Task: estimate the r2SCAN + SOC result for CsCl-type LiAg [Pm-3m] (remark: not checked against measurements).
Answer: e-ph coupling constant 0.430, electron–phonon transport coupling parameter 0.426 and ωln (log-averaged phonon frequency) 8.00 meV

Task: estimate the r2SCAN + SOC result for L12 NbRh3 (remark: not checked against measurements).
Answer: e-ph coupling constant 0.257, electron–phonon transport coupling parameter 0.255 and ωln (log-averaged phonon frequency) 21.0 meV

Task: estimate the GGA-PBEsol result for LiPt [P-6m2] (remark: not checked against measurements).
Answer: e-ph coupling constant 0.199, electron–phonon transport coupling parameter λtr for current along a 0.205, transport electron-phonon coupling strength λtr for current along c 0.126 and ωln (log-averaged phonon frequency) 15.9 meV

Q: What does r2SCAN + SOC give for fluorite-type PtAl2 [Fm-3m, #225] (remark: not checked against measurements)?
A: The e-ph coupling constant is 0.429, the electron–phonon transport coupling parameter is 0.415 and the ωln (log-averaged phonon frequency) is 16.5 meV.

Task: estimate the RPBE result for half-Heusler MgPtSb (remark: not checked against measurements).
Answer: e-ph coupling constant 0.462, electron–phonon transport coupling parameter 0.448 and ωln (log-averaged phonon frequency) 10.4 meV

Task: estimate the r²SCAN result for LuPdIn [P-62m, #189] (remark: not checked against measurements; the phonons aren't converged).
Answer: e-ph coupling constant 0.589, electron–phonon transport coupling parameter λtr for current along a 0.557, transport electron-phonon coupling strength λtr for current along c 0.729 and ωln (log-averaged phonon frequency) 8.90 meV

Task: estimate the GGA-PBEsol result for AuCd-type MoIr (remark: not checked against measurements).
Answer: e-ph coupling constant 0.466, electron–phonon transport coupling parameter λtr for current along a 0.469, electron–phonon transport coupling parameter λtr for current along b 0.498, transport electron-phonon coupling strength λtr for current along c 0.403 and ωln (log-averaged phonon frequency) 20.9 meV

Task: estimate the RPBE result for L12 Pt3Ag [Pm-3m] (remark: not checked against measurements).
Answer: e-ph coupling constant 0.400, electron–phonon transport coupling parameter 0.374 and ωln (log-averaged phonon frequency) 10.2 meV

Q: What does GGA-PBEsol give for Mo3B2 [P4/mbm, #127] (remark: not checked against measurements)?
A: The e-ph coupling constant is 0.617, the electron–phonon transport coupling parameter λtr for current along a is 0.616, the transport electron-phonon coupling strength λtr for current along c is 0.652 and the ωln (log-averaged phonon frequency) is 26.7 meV.

Task: estimate the r²SCAN result for B2 AgZn (remark: not checked against measurements).
Answer: e-ph coupling constant 0.401, electron–phonon transport coupling parameter 0.434 and ωln (log-averaged phonon frequency) 9.04 meV

Task: estimate the GGA-PBEsol result for Os [P63/mmc] (remark: not checked against measurements).
Answer: e-ph coupling constant 0.411, electron–phonon transport coupling parameter λtr for current along a 0.474, transport electron-phonon coupling strength λtr for current along c 0.438 and ωln (log-averaged phonon frequency) 20.1 meV
When Os (P63/mmc) is measured, the electron–phonon coupling constant is 0.4.

Q: What does r2SCAN + SOC give for Ta2N [P-3m1, #164] (remark: not checked against measurements)?
A: The e-ph coupling constant is 0.598, the electron–phonon transport coupling parameter λtr for current along a is 0.681, the transport electron-phonon coupling strength λtr for current along c is 0.631 and the ωln (log-averaged phonon frequency) is 19.4 meV.

Q: What does RPBE give for ZrAu3 [Pmmn, #59] (axes labelled so that a is shorter than b) (remark: not checked against measurements)?
A: The e-ph coupling constant is 0.445, the electron–phonon transport coupling parameter λtr for current along a is 0.445, the electron–phonon transport coupling parameter λtr for current along b is 0.493, the transport electron-phonon coupling strength λtr for current along c is 0.477 and the ωln (log-averaged phonon frequency) is 9.08 meV.

Q: What does RPBE give for L11 PtCu [R-3m] (remark: not checked against measurements)?
A: The e-ph coupling constant is 0.160, the electron–phonon transport coupling parameter λtr for current along a is 0.173, the transport electron-phonon coupling strength λtr for current along c is 0.106 and the ωln (log-averaged phonon frequency) is 14.3 meV.

Task: estimate the r2SCAN + SOC result for TiRe [Pm-3m, #221] (remark: not checked against measurements).
Answer: e-ph coupling constant 0.333, electron–phonon transport coupling parameter 0.336 and ωln (log-averaged phonon frequency) 19.8 meV

Task: estimate the RPBE result for Li2AuIn [F-43m] (remark: not checked against measurements; the phonons aren't converged).
Answer: e-ph coupling constant 0.547, electron–phonon transport coupling parameter 0.546 and ωln (log-averaged phonon frequency) 7.65 meV

Q: What does r2SCAN + SOC give for LaNi2Si [R-3m] (remark: not checked against measurements)?
A: The e-ph coupling constant is 0.361, the electron–phonon transport coupling parameter λtr for current along a is 0.345, the transport electron-phonon coupling strength λtr for current along c is 0.428 and the ωln (log-averaged phonon frequency) is 14.4 meV.

Q: What does r2SCAN + SOC give for L12 Cu3Au [Pm-3m, #221] (remark: not checked against measurements)?
A: The e-ph coupling constant is 0.156, the electron–phonon transport coupling parameter is 0.163 and the ωln (log-averaged phonon frequency) is 13.6 meV.
As measured, it has an electron–phonon coupling constant of 0.13 (ordered, 4.2 K, ordered (annealed) alloy, point-contact lambda derived from spectra, point-contact spectroscopy).

Task: estimate the RPBE result for SrAg5 [P6/mmm, #191] (remark: not checked against measurements).
Answer: e-ph coupling constant 0.287, electron–phonon transport coupling parameter λtr for current along a 0.275, transport electron-phonon coupling strength λtr for current along c 0.256 and ωln (log-averaged phonon frequency) 7.81 meV

Task: estimate the GGA-PBEsol result for Mg2Rh [I4/mmm] (remark: not checked against measurements).
Answer: e-ph coupling constant 0.163, electron–phonon transport coupling parameter λtr for current along a 0.159, transport electron-phonon coupling strength λtr for current along c 0.176 and ωln (log-averaged phonon frequency) 15.9 meV

Q: What does RPBE give for Os2Al3 [I4/mmm, #139] (remark: not checked against measurements)?
A: The e-ph coupling constant is 0.243, the electron–phonon transport coupling parameter λtr for current along a is 0.255, the transport electron-phonon coupling strength λtr for current along c is 0.258 and the ωln (log-averaged phonon frequency) is 18.4 meV.

Task: estimate the GGA-PBEsol result for ε-CoSi (remark: not checked against measurements).
Answer: e-ph coupling constant 0.0930, electron–phonon transport coupling parameter 0.0870 and ωln (log-averaged phonon frequency) 30.3 meV

Q: What does GGA-PBEsol give for L12 Mg3In [Pm-3m, #221] (remark: not checked against measurements)?
A: The e-ph coupling constant is 0.377, the electron–phonon transport coupling parameter is 0.329 and the ωln (log-averaged phonon frequency) is 13.2 meV.

Task: estimate the RPBE result for Au2TiAl [Fm-3m, #225] (remark: not checked against measurements; the phonons aren't converged; the lattice has imaginary phonons at 295 K in one or more functionals).
Answer: e-ph coupling constant 0.739, electron–phonon transport coupling parameter 0.887 and ωln (log-averaged phonon frequency) 5.90 meV

Task: estimate the GGA-PBEsol result for L12 VRh3 (remark: not checked against measurements).
Answer: e-ph coupling constant 0.298, electron–phonon transport coupling parameter 0.310 and ωln (log-averaged phonon frequency) 21.7 meV

Task: estimate the RPBE result for LuCd2 [P6/mmm, #191] (remark: not checked against measurements; the phonons aren't converged; the lattice has imaginary phonons at 295 K in one or more functionals).
Answer: e-ph coupling constant 0.443, electron–phonon transport coupling parameter λtr for current along a 0.437, transport electron-phonon coupling strength λtr for current along c 0.581 and ωln (log-averaged phonon frequency) 7.80 meV

Q: What does GGA-PBEsol give for β1-PdZn (remark: not checked against measurements)?
A: The e-ph coupling constant is 0.163, the electron–phonon transport coupling parameter λtr for current along a is 0.163, the transport electron-phonon coupling strength λtr for current along c is 0.197 and the ωln (log-averaged phonon frequency) is 13.4 meV.

Task: estimate the GGA-PBEsol result for Al2CuMg [Cmcm, #63] (remark: not checked against measurements).
Answer: e-ph coupling constant 0.238, electron–phonon transport coupling parameter λtr for current along a 0.225, electron–phonon transport coupling parameter λtr for current along b 0.228, transport electron-phonon coupling strength λtr for current along c 0.216 and ωln (log-averaged phonon frequency) 23.7 meV

Q: What does r2SCAN + SOC give for blue gold (AuIn2) (remark: not checked against measurements)?
A: The e-ph coupling constant is 0.407, the electron–phonon transport coupling parameter is 0.381 and the ωln (log-averaged phonon frequency) is 8.36 meV.

Q: What does r2SCAN + SOC give for tetragonal Mo5Si3 [I4/mcm, #140] (remark: not checked against measurements)?
A: The e-ph coupling constant is 0.492, the electron–phonon transport coupling parameter λtr for current along a is 0.474, the transport electron-phonon coupling strength λtr for current along c is 0.485 and the ωln (log-averaged phonon frequency) is 22.3 meV.

Q: What does r²SCAN give for CaNiN [P42/mmc] (remark: not checked against measurements)?
A: The e-ph coupling constant is 0.0693, the electron–phonon transport coupling parameter λtr for current along a is 0.0720, the transport electron-phonon coupling strength λtr for current along c is 0.0882 and the ωln (log-averaged phonon frequency) is 31.8 meV.

Q: What does RPBE give for LaCu2 [P6/mmm] (remark: not checked against measurements)?
A: The e-ph coupling constant is 0.399, the electron–phonon transport coupling parameter λtr for current along a is 0.389, the transport electron-phonon coupling strength λtr for current along c is 0.396 and the ωln (log-averaged phonon frequency) is 9.15 meV.